Relaxed structures from a DFT study of an uncharged 180° domain wall in a CuInP2S6-type monolayer of CuYP2S6; started between two rows of mobile ions

They can include metastable forms, forms that only their symmetry keeps from distorting, and reference structures, such as a clean host or a free molecule. Many lattices were held, and may come from another functional.

A free-standing sheet (2 Cu, 4 P, 12 S and 2 Y atoms), relaxed in r2SCAN+rVV10:
20
Lattice="5.3693 -3.1 0 10.7386 6.1999 0 0 0 18" pbc="T T F"
S 9.107 5.234 7.149
S 12.408 5.187 7.146
S 5.487 -1.131 7.208
S 9.006 -0.933 7.382
S 10.622 1.916 7.375
S 7.052 2.159 7.413
Cu 3.604 -0.033 7.637
P 16.101 3.097 7.797
P 10.747 0.006 7.961
Y 12.587 3.055 8.875
Y 7.091 0.028 9.125
P 5.37 -3.089 10.039
P 5.37 3.092 10.203
Cu 8.908 3.105 10.363
S 3.713 -2.113 10.587
S 1.718 0.857 10.624
S 10.797 4.233 10.618
S 12.385 1.087 10.792
S 9.027 0.939 10.854
S 5.348 1.204 10.851

A free-standing sheet (4 Cu, 8 P, 24 S and 4 Y atoms), relaxed in r2SCAN+rVV10:
40
Lattice="5.3693 -3.1 0 21.4772 12.3998 0 0 0 18" pbc="T T F"
S 19.883 5.289 7.021
S 17.815 8.328 7.101
S 21.647 8.219 7.201
S 25.145 8.433 7.242
S 5.495 -1.157 7.283
S 15.905 5.03 7.299
S 23.138 11.327 7.251
S 10.599 1.866 7.4
S 9.111 5.069 7.365
S 12.48 5.404 7.357
S 8.981 -0.976 7.511
S 7.023 2.09 7.484
Cu 19.747 9.325 7.571
P 21.494 6.235 7.728
Cu 3.6 -0.081 7.759
P 0.034 -0.01 7.91
P 16.067 3.105 7.851
P 5.369 3.067 8.035
Y 17.947 6.119 8.745
Y 12.511 3.127 8.829
Y 23.299 9.299 9.171
Y 7.065 0.002 9.255
P 16.08 9.283 9.965
P 16.082 3.125 10.09
P 21.502 12.367 10.149
Cu 14.238 6.177 10.241
P 10.761 0.032 10.271
Cu 8.94 3.164 10.429
S 19.776 7.127 10.516
S 16.141 7.29 10.489
S 3.81 -1.99 10.643
S 17.794 10.112 10.6
S 21.312 10.425 10.635
S 1.773 0.789 10.701
S 14.348 4.002 10.749
S 17.728 4.18 10.717
S 12.402 1.157 10.799
S 10.839 4.292 10.758
S 9.043 0.992 10.899
S 5.378 1.264 10.979

A free-standing sheet (4 Cu, 8 P, 24 S and 4 Y atoms), relaxed in r2SCAN+rVV10:
40
Lattice="5.3693 -3.1 0 21.4772 12.3998 0 0 0 18" pbc="T T F"
S 5.218 -1.161 7.302
S 1.754 -0.838 7.302
S 10.587 1.939 7.302
S 3.766 2 7.302
S 7.124 2.262 7.302
S 15.957 5.038 7.302
S 9.135 5.1 7.302
S 12.493 5.362 7.302
S 21.326 8.138 7.302
S 14.505 8.2 7.302
S 17.862 8.462 7.302
S 19.874 11.3 7.302
P 0 0 7.815
P 5.369 3.1 7.815
P 10.739 6.2 7.815
P 16.108 9.3 7.815
Y 7.159 0 8.781
Y 12.528 3.1 8.781
Y 17.898 6.2 8.781
Y 23.267 9.3 8.781
P 0 0 10.052
P 5.369 3.1 10.052
P 10.739 6.2 10.052
P 16.108 9.3 10.052
Cu 3.58 0 10.26
Cu 8.949 3.1 10.26
Cu 14.318 6.2 10.26
Cu 19.687 9.3 10.26
S 7.013 -2.051 10.698
S 9.009 0.899 10.698
S 12.382 1.049 10.698
S 5.456 1.153 10.698
S 14.378 3.999 10.698
S 17.751 4.148 10.698
S 10.825 4.253 10.698
S 19.747 7.099 10.698
S 23.12 7.248 10.698
S 16.194 7.352 10.698
S 25.117 10.199 10.698
S 21.564 10.452 10.698

A free-standing sheet (4 Cu, 8 P, 24 S and 4 Y atoms), relaxed in PBEsol:
40
Lattice="5.3186 -3.0707 0 21.2744 12.2828 0 0 0 18" pbc="T T F"
S 14.49 8.279 6.857
S 23.094 11.107 7.012
S 5.594 -1.185 7.066
S 17.798 8.084 7.103
S 21.641 8.092 7.082
S 19.702 11.332 7.052
S 10.5 1.869 7.488
S 15.41 5.129 7.544
Cu 19.715 9.146 7.456
S 8.844 -1 7.648
Cu 3.704 -0.144 7.644
S 8.917 4.997 7.634
P 16.115 9.176 7.629
P 0.196 -0.092 7.666
S 6.961 2.036 7.674
S 12.307 5.725 7.686
P 15.706 3.219 8.098
P 5.28 3.031 8.151
Y 17.843 5.756 8.649
Y 12.253 3.254 8.976
Y 23.285 9.168 9.024
Y 6.701 -0.094 9.351
P 15.941 9.159 9.849
P 0.254 -0.142 9.902
S 4.124 -1.833 10.314
P 15.778 3.195 10.333
S 19.557 7.046 10.326
P 10.527 0.119 10.371
Cu 13.979 6.207 10.356
S 15.986 7.159 10.352
S 21.143 10.221 10.366
S 2.056 0.556 10.456
Cu 8.701 3.223 10.544
S 17.643 10.028 10.512
S 8.739 1.031 10.897
S 12.143 1.293 10.918
S 10.6 4.305 10.948
S 17.451 4.252 10.934
S 14.028 4.059 10.988
S 5.243 1.335 11.144

A free-standing sheet (4 Cu, 8 P, 24 S and 4 Y atoms), relaxed in PBEsol:
40
Lattice="5.3186 -3.0707 0 21.2744 12.2828 0 0 0 18" pbc="T T F"
S 5.12 -1.125 7.307
S 1.784 -0.801 7.307
S 3.733 1.926 7.307
S 10.439 1.946 7.307
S 7.103 2.27 7.307
S 9.051 4.997 7.307
S 15.758 5.016 7.307
S 12.421 5.34 7.307
S 14.37 8.068 7.307
S 21.076 8.087 7.307
S 17.74 8.411 7.307
S 19.689 11.138 7.307
P 0 0 7.809
P 5.319 3.071 7.809
P 10.637 6.141 7.809
P 15.956 9.212 7.809
Y 7.091 0 8.755
Y 12.41 3.071 8.755
Y 17.729 6.141 8.755
Y 23.047 9.212 8.755
P 0 0 10.044
P 5.319 3.071 10.044
P 10.637 6.141 10.044
P 15.956 9.212 10.044
Cu 3.546 0 10.24
Cu 8.864 3.071 10.24
Cu 14.183 6.141 10.24
Cu 19.502 9.212 10.24
S 6.958 -2.003 10.693
S 8.893 0.886 10.693
S 5.424 1.117 10.693
S 12.276 1.068 10.693
S 14.211 3.956 10.693
S 17.595 4.139 10.693
S 10.742 4.188 10.693
S 19.53 7.027 10.693
S 22.914 7.209 10.693
S 16.061 7.259 10.693
S 24.849 10.098 10.693
S 21.38 10.329 10.693

A free-standing sheet (4 Cu, 8 P, 24 S and 4 Y atoms), relaxed in LDA:
40
Lattice="5.2583 -3.0359 0 21.0332 12.1435 0 0 0 18" pbc="T T F"
S 14.329 8.151 6.879
S 5.565 -1.172 7.007
S 22.871 10.949 6.967
S 19.486 11.188 7.007
S 17.623 7.955 7.129
S 21.422 7.989 7.071
Cu 19.514 9.031 7.442
S 10.355 1.874 7.518
S 8.749 -1.008 7.65
Cu 3.691 -0.163 7.619
P 0.222 -0.104 7.601
S 15.185 5.098 7.61
P 15.95 9.053 7.633
S 6.922 2.037 7.708
S 8.813 4.902 7.729
S 12.181 5.729 7.781
P 5.224 3.002 8.161
P 15.5 3.203 8.174
Y 17.644 5.648 8.675
Y 12.088 3.245 9.004
Y 23.058 9.055 8.996
Y 6.585 -0.111 9.325
P 0.282 -0.155 9.826
P 15.762 9.061 9.839
S 4.129 -1.766 10.219
S 19.336 7.013 10.292
S 20.872 10.084 10.271
P 10.382 0.124 10.367
S 2.081 0.52 10.39
P 15.574 3.177 10.4
Cu 13.788 6.151 10.381
S 15.785 7.073 10.35
S 17.478 9.905 10.482
Cu 8.581 3.2 10.558
S 8.594 1.024 10.871
S 11.983 1.295 10.929
S 13.822 4.03 11.033
S 17.236 4.234 10.993
S 10.463 4.254 10.993
S 5.152 1.305 11.12

A free-standing sheet (4 Cu, 8 P, 24 S and 4 Y atoms), relaxed in LDA:
40
Lattice="5.2583 -3.0359 0 21.0332 12.1435 0 0 0 18" pbc="T T F"
S 5.01 -1.099 7.326
S 1.802 -0.753 7.326
S 3.705 1.852 7.326
S 10.268 1.937 7.326
S 7.06 2.282 7.326
S 8.963 4.888 7.326
S 15.526 4.973 7.326
S 12.319 5.318 7.326
S 14.221 7.924 7.326
S 20.785 8.009 7.326
S 17.577 8.354 7.326
S 19.48 10.96 7.326
P 0 0 7.814
P 5.258 3.036 7.814
P 10.517 6.072 7.814
P 15.775 9.108 7.814
Y 7.011 0 8.722
Y 12.269 3.036 8.722
Y 17.528 6.072 8.722
Y 22.786 9.108 8.722
P 0 0 10.038
P 5.258 3.036 10.038
P 10.517 6.072 10.038
P 15.775 9.108 10.038
Cu 3.506 0 10.238
Cu 8.764 3.036 10.238
Cu 14.022 6.072 10.238
Cu 19.28 9.108 10.238
S 6.886 -1.96 10.674
S 8.771 0.871 10.674
S 5.376 1.089 10.674
S 12.144 1.076 10.674
S 14.03 3.907 10.674
S 10.634 4.125 10.674
S 17.402 4.112 10.674
S 19.288 6.943 10.674
S 22.661 7.147 10.674
S 15.893 7.16 10.674
S 24.546 9.979 10.674
S 21.151 10.196 10.674
